DFT results

With transition-state theory with Eckart tunneling on PBE0-D3(BJ)//ωB97X-D3(BJ), we obtain for ScBr₃ + SiH₃ → ScBr₂ + SiH₃Br (abstraction, gas phase) (remark: not checked against measurements; in ωB97M-V at 300 °C it's limited by the products' separation, so only an upper bound; overstated, as the saddle lies below the reactants) a log10 of the high-pressure-limit rate constant (cm³ molecule⁻¹ s⁻¹) at 100 °C of -16.2, a log10 of the high-pressure-limit rate constant (cm³ molecule⁻¹ s⁻¹) at 200 °C of -14.7, a log10 of the high-pressure-limit rate constant (cm³ molecule⁻¹ s⁻¹) at 300 °C of -13.8 and a log10 of the high-pressure-limit rate constant (cm³ molecule⁻¹ s⁻¹) at 400 °C of -13.1.
With transition-state theory with Eckart tunneling on PW6B95-D3(BJ)//ωB97X-D3(BJ), we obtain for the gas-phase formation of MoO₂(NH₂NH)Br and HBr from MoO₂Br₂ and N₂H₄ by protonolysis (remark: the same calculation in ωB97M-V missed its lab check on rates) a log10 of the high-pressure-limit rate constant (cm³ molecule⁻¹ s⁻¹) at 100 °C of -17.3, a log10 of the high-pressure-limit rate constant (cm³ molecule⁻¹ s⁻¹) at 200 °C of -16.9, a log10 of the high-pressure-limit rate constant (cm³ molecule⁻¹ s⁻¹) at 300 °C of -16.6 and a log10 of the high-pressure-limit rate constant (cm³ molecule⁻¹ s⁻¹) at 400 °C of -16.3.
Calculations on the gas-phase reaction Mo(CO)5 + SiH3NHSiH3 → MoH(N(SiH3)2)(CO)5 (second reactant: a molecular model of an imide bridge; surface modeled: silicon nitride) with transition-state theory with Eckart tunneling on PW6B95-D3(BJ)//ωB97X-D3(BJ) (remark: not checked against measurements) yield a log10 of the high-pressure-limit rate constant (cm³ molecule⁻¹ s⁻¹) at 100 °C of -27.9, a log10 of the high-pressure-limit rate constant (cm³ molecule⁻¹ s⁻¹) at 200 °C of -25.3, a log10 of the high-pressure-limit rate constant (cm³ molecule⁻¹ s⁻¹) at 300 °C of -23.5 and a log10 of the high-pressure-limit rate constant (cm³ molecule⁻¹ s⁻¹) at 400 °C of -22.3.
With transition-state theory with Eckart tunneling on PBE0-D3(BJ)//ωB97X-D3(BJ), we obtain for the gas-phase protolysis SiHCl3 + HCl → SiCl4 + H2 (remark: the same calculation in ωB97M-V missed its lab check on rates) a log10 of the high-pressure-limit rate constant (cm³ molecule⁻¹ s⁻¹) at 100 °C of -35.4, a log10 of the high-pressure-limit rate constant (cm³ molecule⁻¹ s⁻¹) at 200 °C of -30.7, a log10 of the high-pressure-limit rate constant (cm³ molecule⁻¹ s⁻¹) at 300 °C of -27.6 and a log10 of the high-pressure-limit rate constant (cm³ molecule⁻¹ s⁻¹) at 400 °C of -25.3.
Calculations on the gas-phase reaction Hf(CH3)2Cp2 + SiF(OH)(OSiH3)2 → Hf(OSiF(OSiH3)2)(CH3)2Cp + CpH (second reactant: a molecular model of a silanol beside a fluoride; surface modeled: silica) with transition-state theory with Eckart tunneling on PBE0-D3(BJ)//ωB97X-D3(BJ) (remark: not checked against measurements; part of the path wasn't followed, so the barrier may be higher) yield a log10 of the high-pressure-limit rate constant (cm³ molecule⁻¹ s⁻¹) at 100 °C of -24.0, a log10 of the high-pressure-limit rate constant (cm³ molecule⁻¹ s⁻¹) at 200 °C of -22.7, a log10 of the high-pressure-limit rate constant (cm³ molecule⁻¹ s⁻¹) at 300 °C of -21.7 and a log10 of the high-pressure-limit rate constant (cm³ molecule⁻¹ s⁻¹) at 400 °C of -21.0.
Calculations on the gas-phase reaction CoCp(CO) + SiF(OH)(OSiH3)2 → CoH(OSiF(OSiH3)2)Cp(CO) (second reactant: a molecular model of a silanol beside a fluoride; surface modeled: silica) with transition-state theory with Eckart tunneling on PW6B95-D3(BJ)//ωB97X-D3(BJ) (remark: not checked against measurements; needs a change of spin, so may be far slower) yield a log₁₀ k∞ at 100 °C (singlet PES, k∞ in cm³ molec⁻¹ s⁻¹) of -30.1, a log₁₀ k∞ at 200 °C (singlet PES, k∞ in cm³ molec⁻¹ s⁻¹) of -27.6, a log₁₀ k∞ at 300 °C (singlet PES, k∞ in cm³ molec⁻¹ s⁻¹) of -25.9 and a log₁₀ k∞ at 400 °C (singlet PES, k∞ in cm³ molec⁻¹ s⁻¹) of -24.7.
Calculations on the gas-phase protolysis AlH(CH3)2 + CH3OH → Al(CH3O)(CH3)2 + H2 with transition-state theory with Eckart tunneling on ωB97M-V//ωB97X-D3(BJ) (remark: this method missed its lab check on rates; overstated, as the saddle lies below the reactants) yield a log10 of the high-pressure-limit rate constant (cm³ molecule⁻¹ s⁻¹) at 100 °C of -10.2, a log10 of the high-pressure-limit rate constant (cm³ molecule⁻¹ s⁻¹) at 200 °C of -10.9, a log10 of the high-pressure-limit rate constant (cm³ molecule⁻¹ s⁻¹) at 300 °C of -11.4 and a log10 of the high-pressure-limit rate constant (cm³ molecule⁻¹ s⁻¹) at 400 °C of -11.8.
With transition-state theory with Eckart tunneling on PW6B95-D3(BJ)//ωB97X-D3(BJ), we obtain for the homogeneous gas-phase silylation step TiBr₄ + SiH₄ → Ti(SiH₃)Br₃ + HBr (remark: not checked against measurements) a log10 of the high-pressure-limit rate constant (cm³ molecule⁻¹ s⁻¹) at 100 °C of -38.2, a log10 of the high-pressure-limit rate constant (cm³ molecule⁻¹ s⁻¹) at 200 °C of -32.6, a log10 of the high-pressure-limit rate constant (cm³ molecule⁻¹ s⁻¹) at 300 °C of -29.0 and a log10 of the high-pressure-limit rate constant (cm³ molecule⁻¹ s⁻¹) at 400 °C of -26.3.